atomic I adsorbed on Si-terminated C49-TiSi2(021) (axes a < c < b) by optB88-vdW//rev-vdW-DF2 (remark: the same calculation in rev-vdW-DF2 missed its lab check on binding energies) → harmonic Gibbs free energy of adsorption at 10 Pa and 200 °C -1.77 eV, harmonic Gibbs free energy of adsorption at 10 Pa and 300 °C -1.56 eV, harmonic Gibbs free energy of adsorption at 10 Pa and 400 °C -1.36 eV
Ni(Me-amd)2 adsorbed on Si-terminated NiSi2(111), Me-amd: N,N'-dimethylacetamidinate by RPBE//rev-vdW-DF2 (remark: the same calculation in rev-vdW-DF2 missed its lab check on binding energies) → harmonic Gibbs free energy of adsorption at 10 Pa and 200 °C -0.12 eV, harmonic Gibbs free energy of adsorption at 10 Pa and 300 °C 0.23 eV, harmonic Gibbs free energy of adsorption at 10 Pa and 400 °C 0.58 eV
O<sub>2</sub> adsorbed on Ru/Si-terminated CsCl-type RuSi(110) by r2SCAN+rVV10//rev-vdW-DF2 (remark: the same calculation in rev-vdW-DF2 missed its lab check on binding energies) → harmonic Gibbs free energy of adsorption at 10 Pa and 200 °C -0.34 eV, harmonic Gibbs free energy of adsorption at 10 Pa and 300 °C -0.09 eV, harmonic Gibbs free energy of adsorption at 10 Pa and 400 °C 0.16 eV
HCl adsorbed on Co/Si-terminated CoSi2(110) by rev-vdW-DF2 (remark: this method missed its lab check on binding energies) → harmonic Gibbs free energy of adsorption at 10 Pa and 200 °C 0.71 eV, harmonic Gibbs free energy of adsorption at 10 Pa and 300 °C 0.90 eV, harmonic Gibbs free energy of adsorption at 10 Pa and 400 °C 1.09 eV
BH<sub>2</sub>Cl on the (111) surface of molybdenum by r2SCAN+rVV10//rev-vdW-DF2 (remark: the same calculation in rev-vdW-DF2 missed its lab check on binding energies; some starts fell apart, so it may be short-lived) → harmonic Gibbs free energy of adsorption at 10 Pa and 200 °C -1.58 eV, harmonic Gibbs free energy of adsorption at 10 Pa and 300 °C -1.32 eV, harmonic Gibbs free energy of adsorption at 10 Pa and 400 °C -1.07 eV
SiCl(CH<sub>3</sub>)<sub>3</sub> on the (111) surface of nickel by optB88-vdW//rev-vdW-DF2 (remark: the same calculation in rev-vdW-DF2 missed its lab check on binding energies) → harmonic Gibbs free energy of adsorption at 10 Pa and 200 °C 0.49 eV, harmonic Gibbs free energy of adsorption at 10 Pa and 300 °C 0.73 eV, harmonic Gibbs free energy of adsorption at 10 Pa and 400 °C 0.96 eV
CoCl2 adsorbed on Al/Co-terminated CoAl(110) by r2SCAN+rVV10//rev-vdW-DF2 (remark: the same calculation in rev-vdW-DF2 missed its lab check on binding energies; the energy of spin polarization is rev-vdW-DF2's; the slab's lower magnetic state isn't used) → harmonic Gibbs free energy of adsorption at 10 Pa and 200 °C -1.09 eV, harmonic Gibbs free energy of adsorption at 10 Pa and 300 °C -0.82 eV, harmonic Gibbs free energy of adsorption at 10 Pa and 400 °C -0.55 eV
SiH<sub>3</sub>OC(CF<sub>3</sub>)(CHC(CF<sub>3</sub>)(O))* on Cu(111) by r2SCAN+rVV10//rev-vdW-DF2 (remark: the same calculation in rev-vdW-DF2 missed its lab check on binding energies) → harmonic Gibbs free energy of adsorption at 10 Pa and 200 °C -0.07 eV, harmonic Gibbs free energy of adsorption at 10 Pa and 300 °C 0.23 eV, harmonic Gibbs free energy of adsorption at 10 Pa and 400 °C 0.52 eV
AlCl adsorbed on Al-terminated Al3Ti(110) by rev-vdW-DF2 (remark: this method missed its lab check on binding energies) → harmonic Gibbs free energy of adsorption at 10 Pa and 200 °C -0.91 eV, harmonic Gibbs free energy of adsorption at 10 Pa and 300 °C -0.68 eV, harmonic Gibbs free energy of adsorption at 10 Pa and 400 °C -0.45 eV
cyclo[CH(CH<sub>2</sub>CH<sub>3</sub>)CH<sub>2</sub>CH<sub>2</sub>CH<sub>2</sub>CH<sub>2</sub>] adsorbate on the Ni-terminated δ-Ni<sub>2</sub>Si(100) facet (axes b < a < c) by optB88-vdW//rev-vdW-DF2 (remark: the same calculation in rev-vdW-DF2 missed its lab check on binding energies) → harmonic Gibbs free energy of adsorption at 10 Pa and 200 °C 0.25 eV, harmonic Gibbs free energy of adsorption at 10 Pa and 300 °C 0.51 eV, harmonic Gibbs free energy of adsorption at 10 Pa and 400 °C 0.77 eV
Al(CH3CH(CH3)O)(C2H5)2 adsorbed on Al-terminated γ-TiAl(110) by optB88-vdW//rev-vdW-DF2 (remark: the same calculation in rev-vdW-DF2 missed its lab check on binding energies; some starts fell apart, so it may be short-lived) → harmonic Gibbs free energy of adsorption at 10 Pa and 200 °C -0.53 eV, harmonic Gibbs free energy of adsorption at 10 Pa and 300 °C -0.21 eV, harmonic Gibbs free energy of adsorption at 10 Pa and 400 °C 0.11 eV
CH<sub>3</sub>C(CH<sub>3</sub>)NH adsorbed on the Si-terminated Mo<sub>3</sub>Si(110) surface by r2SCAN+rVV10//rev-vdW-DF2 (remark: the same calculation in rev-vdW-DF2 missed its lab check on binding energies) → harmonic Gibbs free energy of adsorption at 10 Pa and 200 °C 0.01 eV, harmonic Gibbs free energy of adsorption at 10 Pa and 300 °C 0.30 eV, harmonic Gibbs free energy of adsorption at 10 Pa and 400 °C 0.59 eV
SiH4 adsorbed on Ru(10-11) by RPBE//rev-vdW-DF2 (remark: the same calculation in rev-vdW-DF2 missed its lab check on binding energies; some starts fell apart, so it may be short-lived) → harmonic Gibbs free energy of adsorption at 10 Pa and 200 °C -0.63 eV, harmonic Gibbs free energy of adsorption at 10 Pa and 300 °C -0.42 eV, harmonic Gibbs free energy of adsorption at 10 Pa and 400 °C -0.21 eV
Zn(C2H5)F adsorbed on Rh(111) by r2SCAN+rVV10//rev-vdW-DF2 (remark: the same calculation in rev-vdW-DF2 missed its lab check on binding energies; some starts fell apart, so it may be short-lived; the slab's lower magnetic state isn't used) → harmonic Gibbs free energy of adsorption at 10 Pa and 200 °C -0.54 eV, harmonic Gibbs free energy of adsorption at 10 Pa and 300 °C -0.30 eV, harmonic Gibbs free energy of adsorption at 10 Pa and 400 °C -0.06 eV
CH<sub>2</sub>NH on the (0001) surface of cobalt by RPBE//rev-vdW-DF2 (remark: the same calculation in rev-vdW-DF2 missed its lab check on binding energies) → harmonic Gibbs free energy of adsorption at 10 Pa and 200 °C 0.73 eV, harmonic Gibbs free energy of adsorption at 10 Pa and 300 °C 1.00 eV, harmonic Gibbs free energy of adsorption at 10 Pa and 400 °C 1.26 eV
MoO<sub>2</sub>I<sub>2</sub> on tetragonal MoSi<sub>2</sub>(112) with Si termination by r2SCAN+rVV10//rev-vdW-DF2 (remark: the same calculation in rev-vdW-DF2 missed its lab check on binding energies; the surface itself rearranges; some starts fell apart, so it may be short-lived) → harmonic Gibbs free energy of adsorption at 10 Pa and 200 °C -2.31 eV, harmonic Gibbs free energy of adsorption at 10 Pa and 300 °C -2.01 eV, harmonic Gibbs free energy of adsorption at 10 Pa and 400 °C -1.72 eV
HI adsorbed on W(110) by RPBE//rev-vdW-DF2 (remark: the same calculation in rev-vdW-DF2 missed its lab check on binding energies) → harmonic Gibbs free energy of adsorption at 10 Pa and 200 °C 0.84 eV, harmonic Gibbs free energy of adsorption at 10 Pa and 300 °C 1.06 eV, harmonic Gibbs free energy of adsorption at 10 Pa and 400 °C 1.28 eV
CH<sub>3</sub>I adsorbed on the Al-terminated RuAl(100) surface by rev-vdW-DF2 (remark: this method missed its lab check on binding energies) → harmonic Gibbs free energy of adsorption at 10 Pa and 200 °C 0.58 eV, harmonic Gibbs free energy of adsorption at 10 Pa and 300 °C 0.79 eV, harmonic Gibbs free energy of adsorption at 10 Pa and 400 °C 0.99 eV
SiO on the (111) surface of iridium by r2SCAN+rVV10//rev-vdW-DF2 (remark: the same calculation in rev-vdW-DF2 missed its lab check on binding energies) → harmonic Gibbs free energy of adsorption at 10 Pa and 200 °C -2.31 eV, harmonic Gibbs free energy of adsorption at 10 Pa and 300 °C -2.07 eV, harmonic Gibbs free energy of adsorption at 10 Pa and 400 °C -1.84 eV
ScCp2Cl adsorbed on Al/Sc-terminated Al3Sc(111) by optB88-vdW//rev-vdW-DF2 (remark: the same calculation in rev-vdW-DF2 missed its lab check on binding energies) → harmonic Gibbs free energy of adsorption at 10 Pa and 200 °C -0.14 eV, harmonic Gibbs free energy of adsorption at 10 Pa and 300 °C 0.13 eV, harmonic Gibbs free energy of adsorption at 10 Pa and 400 °C 0.40 eV
Al(Me-amd)Cl2 adsorbed on Al-terminated θ-CuAl2(001), Me-amd: N,N'-dimethylacetamidinate by optB88-vdW//rev-vdW-DF2 (remark: the same calculation in rev-vdW-DF2 missed its lab check on binding energies) → harmonic Gibbs free energy of adsorption at 10 Pa and 200 °C -0.31 eV, harmonic Gibbs free energy of adsorption at 10 Pa and 300 °C 0.05 eV, harmonic Gibbs free energy of adsorption at 10 Pa and 400 °C 0.40 eV